ordered Hf0.5Zr0.5O2 [No. 7], La-vacancy pair (LaHf–VO), polar orthorhombic phase, alternating Hf/Zr (001) layers, charge state -3, O site coordinated by 2 Hf (2.04–2.13 Å) and 1 Zr (2.17 Å)
functional: r2SCAN meta-GGA
remark: such values missed their lab check, which had only other elements
initial-state Zr 3d binding-energy shift from the perfect crystal (one atom 2.7 Å from the defect's centre): -1.24 eV
initial-state Zr 3d binding-energy shift from the perfect crystal (one atom 3.2 Å from the defect's centre): -0.89 eV
initial-state Zr 3d binding-energy shift from the perfect crystal (one atom 3.3 Å from the defect's centre): -0.95 eV

Ge diffusion along the (10-12)[1-210] symmetric tilt grain boundary in hcp Ru
functional: RPBE
remark: the same calculation in r2SCAN missed its lab check
energy of the substitutional Ge above the most stable state of Ge there: 0.00 eV
energy of the pair of substitutional Ge and a vacancy on Ru sites above the most stable state of Ge there: 1.09 eV
energy of the Ge interstitial or interstitialcy above the most stable state of Ge there: 3.14 eV

Si3H8* → SiH3SiH2* + SiH3* on C54-TiSi2(111) (Si-terminated) with 3.7 N(CH3)2/nm² preadsorbed, in-plane cell area 1.36 nm²
functional: r2SCAN+rVV10//rev-vdW-DF2
remark: the same calculation in rev-vdW-DF2 missed its lab check on clean surfaces' barriers; the layer rearranges into a higher form than its reference, and a lower one may exist; a lower path, on which other bonds change too, may exist; it binds differently on the clean surface
energy of the transition state less that on the clean surface, both relative to the gas: 1.48 eV

transfer of one nitrogen atom from N2O* to the surface, leaving NO*, on Mo(110) initially covered with 2.3 EtCp groups/nm², in-plane cell area 1.75 nm²
functional: RPBE//rev-vdW-DF2
remark: the clean surface's cell may differ in width; the clean surface's value is doubtful
energy of the transition state less that on the clean surface, both relative to the gas: 0.26 eV

the gas-phase silylation Rh(acac)(cod) + SiH2Cl2 → Rh(SiHCl2)(cod) + Hacac, Hacac: acetylacetone (enol), acac: acetylacetonate, cod: 1,5-cyclooctadiene
functional: ωB97M-V//ωB97X-D3(BJ)
remark: not checked against measurements
transition-state enthalpy at 298 K (relative to the separated reactants, singlet path, step 2 of 2): 69.4 kJ/mol

amorphous Ga-Zn oxide (Ga:Zn = 1:1), O atom (bonded to 2 Ga and 2 Zn; 3.47 Å from the defect) at interstitial H (charge -1; as H on metal; nearest metals Zn at 1.7 Å, Zn at 1.7 Å, Ga at 3.1 Å, Ga at 3.2 Å and Ga at 3.4 Å)
functional: HSE06 on r2SCAN geometries
remark: such values missed their lab check; a learned potential made the glass; usually not the lowest form at this charge
quadrupole coupling C_Q of ¹⁷O: -3.47 MHz

gas-phase reaction e + GeCl3(NSi2H6) → GeCl3 + NSi2H6⁺ + 2e with rearrangement of the cation
functional: CCSD(T)//ωB97X-D3(BJ)
remark: not checked against measurements
thermochemical threshold energy at 0 K: 9.78 eV

bare tetragonal W2N(001), of the β-Mo2N type, ordered monolayer of the phosphonic acid C18H39O3P (R-PO(OH)2 → RPO3H* + ½ H2, R = octadecyl), 3.64 molecules per nm², 2 per cell
functional: rev-vdW-DF2
number of gauche bonds in the tails: 0 per cell
mean number of bonds to the surface: 2.5 per molecule
mean bond length from the molecule's O to the surface's W: 2.20 Å

bare Si0.5Ge0.5(100) slab with surface dimers buckled in a p(2 × 2) pattern, C atom (bonded to 3 C and Ru) of intact adsorbed Ru(EtCp)2, adsorbate coverage of 0.82 per nm²
functional: r2SCAN on r2SCAN+rVV10 geometries
remark: one random arrangement of the alloy; partly dissociated, with a bond stretched by over 18%; less sure, as electrons probably drifted into a level that the hole pulls down
Bader charge of C (with the core hole, counting its charge): -1.21 e
adsorbate's gain of Bader electrons with the core hole (which overstates the charge transfer): 0.47

protolytic elimination of C2H6 from AlH2(C2H5) + H2 to form AlH3 in the gas phase
functional: ωB97X-D3(BJ)
activation entropy at 298 K and 1 bar (from separated reactants, singlet path): -121.1 J/(mol K)
zero-point contribution to the activation enthalpy (from separated reactants, singlet path): 14.7 kJ/mol

hexagonal La2O3, Si-Zr pair (SiLa–ZrLa), charge +2, atom: Si with 4 O at 1.63 to 1.68 Å, part of the defect
functional: r2SCAN meta-GGA
Bader charge of Si (ground state): 3.15 e

a-Ga-Zn-O (cation ratio Ga:Zn = 1:5), Zn atom (bonded to 4 O; 3.15 Å from the defect) at an O vacancy (charge 0; the missing O was bonded to 1 Ga and 3 Zn; nearest metals Ga at 1.5 Å, Zn at 1.6 Å, Zn at 2.7 Å, Zn at 2.8 Å and Zn at 3.1 Å)
functional: r2SCAN meta-GGA
remark: such values missed their lab check; a learned potential made the glass
quadrupole coupling C_Q of ⁶⁷Zn: -7.6 MHz
field-gradient asymmetry η: 0.54

Cu adatom on Zn(0001)
functional: DFT (PBEsol)
remark: the same calculation in r2SCAN+rVV10 missed its lab check on metal adatoms
adsorption energy from the free atom (negative if bound): -2.300 eV

BP on WSSe in AbA Ca stacking, WSSe ordered Se-W-S from the bottom, stacking written from the bottom layer up, anion sites capitalized, lattice mismatch fully accommodated by strain
functional: rev-vdW-DF2
remark: not checked against measurements
valence band maximum relative to the vacuum above: -5.346 eV
conduction band minimum relative to the vacuum above: -4.374 eV

β-Si3N4(0001) with 6.0 NH2/nm² and 6.0 NH/nm², band of the antisymmetric C-H stretch of CH3 bonded to C (4 modes per cell) at the reacting site after the step Ru(dmbd)(CO)3 → Ru(dmbd)(CO)2* + CO (dmbd = 2,3-dimethylbutadiene), in-plane cell area of 1.5 nm²
functional: r2SCAN+rVV10
remark: the product may have lower forms
mean length of the stretching bonds: 1.093 Å
Cartesian force constant between the bond's two atoms (along the bond): 29.8 eV/Å²

In-Ga-Zn oxide (amorphous, 1:2:1 metal atomic ratio), O atom (bonded to 3 Ga; 3.20 Å from the defect) at interstitial H (charge -1; as H on metal; nearest metals Zn at 1.6 Å, Ga at 1.8 Å, Ga at 2.6 Å, Ga at 3.2 Å and In at 3.2 Å)
functional: r2SCAN meta-GGA
remark: such values missed their lab check; a learned potential made the glass; usually not the lowest form at this charge; includes a lasting rearrangement of the glass
quadrupole coupling C_Q of ¹⁷O: 5.17 MHz
field-gradient asymmetry η: 0.47

Al,Sc-codoped polar orthorhombic (Pca2_1) HfO2 with Al on 3.12% and Sc on 3.12% of the cation sites and compensating vacancies on 1.56% of the O sites, zero external stress, random alloy modelled by one Hf30AlScO63 SQS
functional: r2SCAN+rVV10
remark: not checked against measurements
Hill bulk modulus: 214 GPa
Hill shear modulus: 111 GPa

hydroxylated wurtzite ZnO(0001), with 5.6 bridging OH per nm², Br atom (in Br3Sn; bonded to Sn, and to Zn of the surface; one of 2 alike) of the adsorbed product of the step O-H* + SnBr4 → O-SnBr3* + HBr, coverage 0.92 per nm²
functional: r2SCAN ΔSCF on r2SCAN+rVV10 geometries
remark: its lab check passed, but had no case like this; the slab has an unscreened polarization field; the slab's own field lowers the top's lines by roughly 0.2 eV against the substrate's; the product may have lower forms
core-level Br 3d5/2 binding energy (from the vacuum level of the adsorbate-free surface, calibrated to one measured line): 72.16 eV

monoclinic HfO2, Ti-Li pair (Ti_Hf–Li_i), ground-state configuration in each charge state
functional: r2SCAN meta-GGA
remark: the supercell may bias an open shell's anisotropy; not checked against measurements
slope of the formation energy with tensile biaxial strain in the (001) plane (charge -1, Fermi level at the valence band top): -66 meV/%
slope of the formation energy with tensile strain under uniaxial stress along [100] (charge -1, Fermi level at the valence band top): -83 meV/%

perovskite BaTiO3 with 4 Ca for Ba and 4 Zr for Ti in 8 formula units, one quasi-random cell, stress-free, space group P1
functional: DFT (PBEsol)
remark: not checked against measurements
highest zone-center optical phonon (40-atom cell, no LO-TO splitting): 795 cm-1

bond-breaking step CH3CH2OH* → CH2CH2OH* + hydrogen adatom on iridium (111) with a preadsorbed PF3 density of 2.9 nm⁻², in-plane cell area 1.03 nm²
functional: optB88-vdW//rev-vdW-DF2
remark: the same calculation in rev-vdW-DF2 missed its lab check on clean surfaces' barriers
activation barrier from the adsorbed reactant: 0.74 eV
reverse activation barrier from the separately adsorbed products: 0.84 eV
energy of the transition state less that on the clean surface, both relative to the gas: -0.11 eV

GaN, Al-F pair (AlGa–FN), charge +1, spin 1/2, about Cs symmetry, nucleus: Ga with 3 N at 1.89 to 1.91 Å, 3.4 Å from the atom with the most spin, mean of 2 alike
functional: DD-PBE0 on HSE06 geometries
remark: this charge is never the stable one
quadrupole coupling eQVzz/h of ⁶⁹Ga: 80.0 MHz
net spin on the atom (in its Voronoi cell): 0.059 electrons

In-Ga-Zn oxide (amorphous, 5:1:3 metal atomic ratio), O atom (bonded to 2 In and 2 Zn; 2.55 Å from the defect) (the lower in shift of 2 such) at an O vacancy with one H 3.0 Å away (charge -1; as H on metal; the missing O was bonded to 1 Ga and 2 Zn; the metals nearest to the vacant site are Ga at 1.6 Å, Zn at 1.7 Å, Zn at 2.0 Å, Zn at 3.0 Å and Zn at 3.2 Å)
functional: r2SCAN meta-GGA
remark: not checked against measurements; a learned potential made the glass; it may ionize in a larger cell; metals trap two of the electrons, and in HSE06 such forms are almost never as stable as charge +1; without the cell's charged background, about 0.2 eV higher per unit of positive charge; with the core hole its sign may differ
initial-state O 1s binding-energy shift (relative to its element's mean in the defect-free film): -0.31 eV
initial-state O 1s binding-energy shift (relative to the same atom without the defect): -0.12 eV

hydroxylated α-Al2O3(0001) (15.3 bridging OH nm⁻²), reaction O-H* + Ga(NMe2)3 → O-Ga(NMe2)2* + HNMe2 (first ligand exchange), in-plane supercell area of 1.37 nm²
functional: RPBE//r2SCAN+rVV10
remark: r2SCAN+rVV10 missed its lab check on barriers; a lower path may exist
activation barrier (from the adsorbed state): 0.64 eV
transition-state energy (relative to the separated reactants): 1.19 eV